According to r²SCAN+rVV10, HCOOH adsorbed on bare α-quartz SiO2(0001) with siloxane-bridge termination (molecular adsorbate, areal density 0.70 nm⁻²) (remark: not checked against measurements) has an adsorption energy (negative if bound) of -0.36 eV.
According to optB88-vdW//rev-vdW-DF2, bond scission in MoO(NH)(OH)Cl2* to give MoO(OH)Cl2* and NH* on a β-Mo2N(001) slab terminated by Mo and N atoms (remark: this method puts whole depositions too far uphill) has a reaction energy (each species adsorbed separately) of -0.77 eV.
According to scalar-relativistic Hartree-Fock, the Ne–La pair (neutral atoms, isolated) (lowest state found, referenced to the free atoms) (remark: not checked against measurements) has an interaction energy (1.8 Å apart) of 5.189 eV, an interaction energy (2 Å apart) of 2.613 eV, an interaction energy (2.2 Å apart) of 1.340 eV, an interaction energy (2.4 Å apart) of 0.709 eV, an interaction energy (2.6 Å apart) of 0.412 eV and an interaction energy (2.8 Å apart) of 0.263 eV.
According to RPBE + harmonic transition-state theory on rescaled r²SCAN geometries and vibrations, diffusion of interstitial F in TaSi2 [No. 180] (along the fastest axis, almost isotropic, HF and H2 partial pressures of 1 bar each, dilute-solution approximation, compound formation neglected) (remark: not checked against measurements) has a log10 of the permeability in atoms/(m s) (100 °C) of -43.3, a log10 of the permeability in atoms/(m s) (400 °C) of -16.1 and a log10 of the permeability in atoms/(m s) (800 °C) of -3.5.
According to DFT (r2SCAN), LaPdSb2 [P4/nmm] (remark: without dispersion, so weakly bound layers or chains may lie too far apart) has a lattice constant a of 4.521 Å and a lattice constant c of 10.192 Å.
At the r²SCAN+rVV10 level, the reaction Ta(NtBu)(NMe2)3 → Ta(NtBu)(NMe2)2* + NMe2* (Ta(NtBu)(NMe2)3 = (tert-butylimido)tris(dimethylamido)tantalum) on bare W(110) surface (slab cell with a surface area of 1.13 nm²) shows a Bader charge of the reacting W atom at the transition state of 0.42 e, a Bader charge of the reacting Ta atom at the transition state of 1.77 e and a Bader charge of the reacting N atom at the transition state of -1.17 e.
At the HSE06 on r²SCAN geometries level, an In atom (neighbours O at 2.04, 2.11, 2.13, 2.16 and 2.21 Å; nearest metal Ga at 2.99 Å; 4.44 Å from the defect) at an O vacancy (charge +1; the missing O was bonded to 2 Ga and 1 Zn; nearest metals Ga at 1.6 Å, Ga at 2.0 Å, Zn at 2.3 Å, Zn at 3.5 Å and Ga at 3.6 Å) in amorphous In-Ga-Zn oxide (In:Ga:Zn = 1:1:2) (remark: a learned potential made the glass; this form is never the stable one in HSE06) shows a net s spin on the atom (in its PAW sphere) of 0.002 electrons, a net p spin on the atom (in its PAW sphere) of 0.001 electrons and a net d spin on the atom (in its PAW sphere) of 0.000 electrons.
At the LAK with a full core hole on r²SCAN geometries level, an O atom (neighbours Zn at 2.04 Å (which has 4 O), In at 2.08 Å (5 O), Zn at 2.09 Å (4 O), In at 2.11 Å (5 O); 2.75 Å from the defect) at an O vacancy (charge 0; the missing O was bonded to 2 In and 1 Zn; nearest metals Zn at 1.7 Å, In at 1.8 Å, In at 2.2 Å, Zn at 2.7 Å and Zn at 3.1 Å) in amorphous InGaZnO4 (1 eV broadening, energy scale calibrated to ZnO's measured peak) (remark: not checked against measurements; a learned potential made the glass) shows a peak cross-section of the O K-edge absorption (1st of 3 peaks) of 0.56 Mb, a peak cross-section of the O K-edge absorption (2nd of 3 peaks) of 0.99 Mb and a peak cross-section of the O K-edge absorption (3rd of 3 peaks) of 0.79 Mb.
According to HISS, F_O in amorphous In-Ga-Zn-O (In:Ga:Zn = 2:1:1) (on the site of a host O formerly bound to In (2.10 Å), In (2.17 Å), In (2.19 Å) and In (2.38 Å)) (remark: a learned potential made the glass; not checked against measurements; one site in one model; the ion has left its site, so it's more like an interstitial near a neutral vacancy) has a transition level below conduction band (+1/-1) of -0.44 eV.
At the detailed balance with unit sticking on r²SCAN+rVV10//rev-vdW-DF2 level, Ti(N(CH3)2)3Cp adsorbed on Al-terminated Al3Ti(110) (remark: the same calculation in rev-vdW-DF2 missed its lab check on binding energies) shows a log10 of the desorption rate constant in s⁻¹ (200 °C) of 8.6, a log10 of the desorption rate constant in s⁻¹ (300 °C) of 10.6 and a log10 of the desorption rate constant in s⁻¹ (400 °C) of 11.9.
At the harmonic transition-state theory on RPBE//rev-vdW-DF2 level, the surface reaction Zn(acac)(ads) → Zn(ads) + acac(ads) on Ir(111) (acac: acetylacetonate) shows a log10 of the forward rate constant in s⁻¹ (200 °C) of 6.8, a log10 of the forward rate constant in s⁻¹ (300 °C) of 8.0, a log10 of the forward rate constant in s⁻¹ (400 °C) of 8.9 and a log10 of the backward rate constant in s⁻¹ (300 °C, per site at unit coverages) of 10.1.
According to ωB97X-D3(BJ), gaseous AsBr2⁺ (singlet, cation of: arsenic dibromide) has a Hirshfeld charge on the As atom of 0.61 e and a Hirshfeld charge on each Br atom of 0.19 e.
According to harmonic transition-state theory on optB88-vdW//rev-vdW-DF2, the dissociation of adsorbed CH3NH into adsorbed CH3N and H on Ru(10-15) (remark: the same calculation in rev-vdW-DF2 missed its lab check on barriers) has a log10 of the forward rate constant in s⁻¹ (200 °C) of 4.4, a log10 of the forward rate constant in s⁻¹ (300 °C) of 6.0, a log10 of the forward rate constant in s⁻¹ (400 °C) of 7.1 and a log10 of the backward rate constant in s⁻¹ (300 °C, per site at unit coverages) of 3.3.
At the r²SCAN ΔSCF on r²SCAN+rVV10 geometries level, a C atom (bonded to 2 O and C) of intact adsorbed EtCOOH on amorphous Al2O3 surface with OH at an areal density of 7.2 nm⁻² (coverage 0.90 × 10¹⁴ cm⁻²) (remark: not checked against measurements; one small patch, and a learned potential made the glass; the surface is metastable, as it has a lower form; less sure, as electrons probably drifted into a level that the hole pulls down) shows a core-level C 1s binding-energy shift (relative to C bonded to 2 O and C in gaseous EtCOOH) of 0.01 eV and a final-state (screening) part of the C 1s shift (relative to C bonded to 2 O and C in gaseous EtCOOH) of -1.23 eV.
At the DLPNO-CCSD(T)/CBS//B3LYP-D4 plus ωB97M-V/SMD solvation with no outer waters level, the aqueous equilibrium [Pd(H2O)4]²⁺ + C3H3N2⁻ ⇌ [Pd(C3H4N2)(OH)(H2O)2]⁺ + H2O (ligand, in any protonation state: pyrazole) (remark: the same calculation in ωB97M-V/SMD missed its lab check; the method's mean absolute error on like measurements is 9.5 log units) shows a log10 of the binding constant at 25 °C of 32.3.
At the DFT (r2SCAN) level, MoSi2 (C11b) (211) twin boundary with Cu on Mo sites (areal solute density 1/0.85 nm⁻²) (remark: not checked against measurements) shows a Rice-Wang change in the work of separation per solute atom (negative if embrittling) (solute at its most stable site on either fracture surface) of -1.81 eV, a change in the work of separation per area (solute at its most stable site on either fracture surface) of -0.34 J/m² and a free-surface segregation energy from a substitutional site in bulk MoSi2 (negative if bound) (solute at its most stable site on either fracture surface) of -2.86 eV.
At the rev-vdW-DF2 level, Ni-for-Mo substitution in a freestanding 2H-phase MoTe2 monolayer shows a most stable charge with Fermi level in mid gap of 0.00 e.
At the HSE06 ΔSCF on r²SCAN geometries level, a Zn atom (with a share of the trapped electrons; neighbours O at 2.00, 2.11 and 2.21 Å; nearest metal Zn at 2.50 Å; 1.53 Å from the defect) at an O vacancy (charge 0; the missing O was bonded to 1 Ga and 3 Zn; nearest metals Zn at 1.5 Å, Zn at 1.6 Å, Zn at 1.9 Å, Ga at 2.6 Å and Zn at 3.1 Å) in amorphous multicomponent oxide with In, Ga and Zn cations in a mole ratio of 1:3:6 (remark: not checked against measurements; a learned potential made the glass; includes a lasting rearrangement of the glass) shows a core-level Zn 2p binding-energy shift (relative to its element's mean in the defect-free film) of 0.29 eV.
At the ωB97M-V/SMD//B3LYP-D4 level, the wet chemical oxidation of the Ge-Si bond in SiGe (cluster model Ge(SiH3)(OH)2-SiH3) by aqueous Br2 (3 extra explicit waters, c(etchant) = 1 mol/L, oxidation in one step) (remark: this method missed its lab check; ωB97M-V's barriers for Ge and SiGe are far above those from measured etch rates) shows a gas-phase electronic part of the Gibbs energy barrier at 25 °C of 11.2 kJ/mol, a continuum solvation part of the Gibbs energy barrier at 25 °C of 16.1 kJ/mol, a zero-point part of the Gibbs energy barrier at 25 °C of 5.9 kJ/mol, a thermal enthalpy part of the Gibbs energy barrier at 25 °C of 0.2 kJ/mol and an entropic (-TΔS) part of the Gibbs energy barrier at 25 °C of 55.7 kJ/mol.
At the ωB97X-D3(BJ) level, gaseous Sb(OEt)⁻ (doublet, anion of: ethoxoantimony) shows a Hirshfeld charge on the Sb atom of -0.55 e, a Hirshfeld charge on the ethoxo ligand of -0.45 e, a Hirshfeld spin population on the Sb atom of 0.90 and a Hirshfeld spin population on the ethoxo ligand of 0.10.
At the RPBE//r²SCAN+rVV10 level, F adsorbed on clean Mo(110), coverage 3.6 nm⁻² (A = 0.84 nm² per surface cell) (remark: r2SCAN+rVV10 missed its lab check on level shifts) shows a work function of 4.40 eV and a change in work function from the unmodified surface of 0.02 eV.
At the RPBE//r²SCAN+rVV10 level, O-covered TiN(100) at a coverage of 5.6 O atoms/nm², starting from the clean surface (A = 0.71 nm² per surface cell) (remark: a rebuilt layer, which a real surface needn't reach) shows a work function of 4.50 eV and a change in work function from the unmodified surface of 1.86 eV.
According to r²SCAN with spin–orbit coupling, Li3In2 [No. 166] (crystal structure from r2SCAN) has a product ρλ of resistivity and mean free path (constant mean free path, along a) of 15.7 ×10⁻¹⁶ Ω m², a product ρλ of resistivity and mean free path (constant mean free path, along c) of 22.3 ×10⁻¹⁶ Ω m² and a product ρλ of resistivity and mean free path (constant mean free path, from the conductivity's mean over directions) of 17.4 ×10⁻¹⁶ Ω m².
At the r²SCAN ΔSCF on r²SCAN+rVV10 geometries level, a surface Mg atom (bonded to 5 O; 1.1 Å below the adsorbate-free surface's top heavy atom; one of 3 alike) beside the adsorbed product of the step OH* + EtSH → SEt* + H2O on hydroxylated (111) surface of MgO with a bridging OH coverage of 13.1 nm⁻² (coverage 1.09 × 10¹⁴ cm⁻²) (remark: its lab check passed, but had no case like this; the product may have lower forms) shows a core-level Mg 2p3/2 binding-energy shift (relative to the substrate's own line) of 0.20 eV, an initial-state part of the Mg 2p3/2 shift (relative to the substrate's own line) of 0.19 eV and a final-state (screening) part of the Mg 2p3/2 shift (relative to the substrate's own line) of 0.01 eV.
At the B3LYP-D4/C-PCM level, the first intermediate in the aqueous cleavage of the Si-O bond of Si(OSi(OH)3)F2-OSi(OH)3 (a cluster model of SiO2) by HF (3 further explicit waters, etchant at 1 mol/L, associative path; at this point: adduct) shows a Si-O distance (bond to the leaving group) of 1.661 Å.
At the B2GP-PLYP-D3(BJ)//ωB97X-D3(BJ) level, the gas-phase dissociative ionization e⁻ + PdO(OH) → PdO⁺ + OH + 2 e⁻ (remark: not checked against measurements) shows a thermochemical threshold energy at 0 K of 11.69 eV.
At the rev-vdW-DF2//r²SCAN+rVV10 level, the reaction H* + Br* → HBr(g) (recombinative desorption) at the two atoms of one dimer (Si-H and Ge-Br) on otherwise H-covered Si(001) with a (2×1) reconstruction (lateral cell area of 2.36 nm²) (remark: not checked against measurements) shows a reaction energy (to the separated products) of 2.41 eV, a reaction energy (to the adsorbed products, before desorption) of 2.23 eV and a desorption energy of the gaseous product of 0.17 eV.
According to DFT (r2SCAN), O on F's site next to a vacancy of F in CaF2 [Fm-3m] (charge 0, atom: Ca with 1 O at 2.21 Å and 6 F at 2.31 to 2.42 Å, 2.2 Å from the defect) has a Bader charge of Ca (ground state) of 1.64 e and a change in the Bader charge of Ca (from the perfect crystal) of -0.05 e.
At the ωB97M-V//ωB97X-D3(BJ) level, the gas-phase dissociative ionization e⁻ + MoCl5(NHMe2) → MoCl4(NHMe2) + Cl⁺ + 2 e⁻ (remark: not checked against measurements) shows a thermochemical threshold energy at 0 K of 14.58 eV.
At the RPBE//rev-vdW-DF2 level, a (102)-oriented IrSi surface [No. 62] (outer planes as cut: Si/Ir/Ir/Si at depths of 0.0/0.6/1.1/1.7 Å, axes: 5.6 × 3.3 × 6.3 Å) (remark: not checked against measurements) shows a surface energy of 2.44 J/m².
At the harmonic transition-state theory on r²SCAN+rVV10//rev-vdW-DF2 level, the surface reaction CH3NH2* → CH3* + NH2* on the Si termination of TiSi(210) indexed with b < c < a (remark: the same calculation in rev-vdW-DF2 missed its lab check on barriers) shows a log10 of the forward rate constant in s⁻¹ (200 °C) of -10.1, a log10 of the forward rate constant in s⁻¹ (300 °C) of -6.1, a log10 of the forward rate constant in s⁻¹ (400 °C) of -3.4, a log10 of the backward rate constant in s⁻¹ (300 °C, per site at unit coverages) of -6.1 and a log10 of the reaction probability per collision from the gas (300 °C) of -10.4.
According to DFT (r2SCAN), an In atom (bonded to 4 O; to 5 O without the defect; 3.42 Å from the defect) at an O vacancy (charge 0; the missing O was bonded to 3 In; nearest metals In at 1.5 Å, In at 2.0 Å, In at 2.3 Å, In at 3.4 Å and In at 3.6 Å) in amorphous-phase In2O3 (remark: such values missed their lab check, which had only other elements; a learned potential made the glass; it may ionize in a larger cell) has a quadrupole coupling C_Q of ¹¹⁵In of 265 MHz and a field-gradient asymmetry η of 0.23.